First-principles data

Crystal & Space group & Case & Method & Remark & Result \\
\hline
rhodium silicide RhSi & Pnma, #62 & interstitial vanadium diffusion, c > a > b & r²SCAN & - & QTAIM (Bader) net atomic charge of V at the saddle point 1.09 e; m_V at the TS 1.60 μB; V$_{rel}$ (saddle point) 18.3 Å3; closest V-Rh contact in the saddle-point configuration 2.37 Å; closest V-Si contact in the saddle-point configuration 2.38 Å \\
niobium nitride Nb$_{2}$N & P-31m, #162 & interstitial vanadium diffusion & r²SCAN & - & vanadium Bader net charge in the minimum-energy state -0.25 e; local magnetic moment on V in the most stable configuration 0 μB; relaxation volume in the lowest-energy state 16.8 Å3; shortest V–N interatomic distance in the most stable configuration 2.18 Å; shortest V–Nb interatomic distance in the most stable configuration 2.39 Å \\
α-cristobalite SiO$_{2}$(101) with 4.9 Q³ silanols/nm² & - & V atom (in C4H13N2OV; bonded to 2 N and O, and to O of the surface) of the adsorbed product of the step O-V(NMe2)3* + H2O → O-V(NMe2)2(OH)* + HNMe2 (earlier: V(NMe2)4 binds at O-H and loses NMe2 as HNMe2), surface coverage 0.61 nm⁻² & r²SCAN on r²SCAN+rVV10 geometries & the product may have lower forms; less sure, as electrons probably drifted into a level that the hole pulls down & Bader charge of V with the core hole (hole charge included) 1.71 e; local spin magnetic moment on V in the core-hole state 1.89 μB; Bader electron gain ΔN of the adsorbate in response to core ionization (overestimates the transferred charge) 0.24 \\
interstitially incorporated V in amorphous Ti$_{38}$B$_{25}$N$_{37}$ & - & relaxed from the largest voids, site-averaged & r²SCAN & a learned potential made the glass & net Bader charge on V at the saddle point of the lowest-barrier jump 1.14 e; V$_{Bader}$(V) at the lowest-barrier saddle point 10.6 Å3; V magmom at the transition state of the easiest hop 1.00 μB; closest-atom distance from V at the transition state of the lowest-barrier diffusion hop 1.93 Å \\
hydroxylated α-Al2O3(0001), with 15.3 bridging OH per nm² & - & V atom (in Cl2OV; bonded to O and 2 Cl, and to 3 O of the surface) of the adsorbed product of the step O-H* + VOCl3 → O-VOCl2* + HCl, coverage 0.73 per nm² & r²SCAN on r²SCAN+rVV10 geometries & the product may have lower forms; less sure, as electrons probably drifted into a level that the hole pulls down & Bader charge of V with the core hole (hole charge included) 1.82 e; Bader electron gain ΔN of the adsorbate in response to core ionization (overestimates the transferred charge) 0.67 \\
nickel silicide NiSi & Pnma, #62 & interstitial vanadium diffusion, c > a > b & r²SCAN & - & QTAIM (Bader) net atomic charge of V at the saddle point 1.06 e; m_V at the TS 1.49 μB; V$_{rel}$ (saddle point) 18.6 Å3; closest V-Ni contact in the saddle-point configuration 2.31 Å; closest V-Si contact in the saddle-point configuration 2.41 Å \\
V on Ta's site in amorphous TaB2 & - & mean over sites & r²SCAN & a learned potential made the glass & V Bader charge 1.20 e; atoms-in-molecules (AIM) volume of V 9.4 Å3; magnetic moment of V 0.2 μB; nearest-neighbour distance from V 2.13 Å \\